{"formula": "α-cristobalite SiO2(101) with a single-silanol density of 4.9 nm⁻²", "case": "band of the antisymmetric deformation of CH3 bonded to Si (6 modes per cell) at the reacting site after the step O-H* + SiMe3(NMe2) → O-SiMe3* + HNMe2, 1.6 nm² cell", "xc": "rev-vdW-DF2", "remark": "not checked against measurements; the product may have lower forms", "per-cell infrared absorption intensity for light polarized normal to the surface [km/mol]": 8.2}